Ni(CO3)(O2) (P1) was studied in r²SCAN+U+rVV10, where its electron effective mass parallel to the layers equals 14 m0, its n-type DOS effective mass equals 15 m0, its 300 K effective density of conduction-band states NC equals 1.5e+21 cm^-3, its E(next same-spin CB) − E(lowest CB) equals 0.15 eV, its hole effective mass equals 4.0 m0 and its in-plane effective mass of holes equals 2.7 m0.